formula; space group; case; method; mean nearest-neighbor separation [Å]; vertical distance between the film's topmost and bottommost nuclei [Å]; shortest interatomic contact [Å]
AgCrS2 (silver chromium sulfide); R3m; (11-20) facet, thickness t = 5.2 Å; PBEsol; 2.315; 3.733; 2.273
Al4PAs2Sb; R3m; (11-20) surface, 4.1 Å film; PBE; 2.406; 3.070; 2.305
D022 NbAl3; I4/mmm; (100) surface, 5.8 Å film; PBEsol; 2.694; 3.861; 2.663
MoGe2 (molybdenum germanide); Pnma; (010) facet, thickness t = 7.0 Å; PBE; 2.575; 5.390; 2.536
Re3N; P-6m2; (11-20) surface, 4.2 Å film; PBEsol; 2.127; 2.709; 1.960
TaPbSe2 (tantalum lead selenide); P-6m2; (11-20) facet, thickness t = 5.2 Å; PBE; 2.673; 3.867; 2.497
Ta2VC3; I4/mmm; (110) surface, 8.8 Å film; PBE; 2.081; 6.700; 1.956
FeB-type YNi(010) surface; Pnma; thickness t = 6.1 Å; PBEsol; 2.580; 3.967; 2.402
NiCdZnSn intermetallic; P3m1; (11-20) facet, thickness t = 4.2 Å; PBEsol; 2.476; 2.388; 2.416
TiCoNi2Si2 (titanium cobalt nickel silicide); Pmc21; (010) facet, thickness t = 13.7 Å; LDA; 2.279; 12.34; 2.138
α-cristobalite GeO2; P41212; (001) surface, 9.1 Å film; PBE; 1.735; 8.685; 1.639
LuAuGe (lutetium gold germanide); P63mc; (11-20) facet, thickness t = 4.3 Å; LDA; 2.712; 2.587; 2.654